- Ni5 Ti1 (Cmmm), -1% [001] uniaxial strain: r2SCAN+rVV10 DOS within ~0.2 eV of EF 1.021 states/eV per atom, E_strain 0.543 meV atom⁻¹, uniaxial stress (tension positive) -1.576 GPa
- Ag1 Au1 F4 Na2 (Pm): WC theoretical bandgap 0.0 eV
- As2 Ga1 In4 P3 (R3m): HSE theoretical bandgap 0.7 eV
- Ti2ZrZn3 (P4/mmm), on the lattice of Ti2NbZn3: GGA-PBEsol phonon-limited resistivity along the c axis at 300 K 35.20 μΩ-cm, electron-phonon coupling parameter 0.420, electronic mean free path at T = 300 K 5.224 nm
- Al2 B4 P1 Sb5 (P3m1): GGA-PBEsol lowest optical phonon frequency at Γ (imaginary shown as negative) 35.61 cm-1
- Na2ZnGeCl6 (R3): r2SCAN+SOC electron effective mass m* 0.85 m0
- SnSiO4 (Cmmm), at 15 GPa: LDA theoretical bandgap 2.8 eV
- SrSn2N2 (R-3m): rev-vdW-DF2 lowest optical phonon frequency at Γ (imaginary shown as negative) 61.83 cm-1